With DFT (r2SCAN), we obtain for the (111) face of orthorhombic CuInNiPt in Pmmm, orthorhombic (without spin polarization) a vacuum work function of 4.75 eV.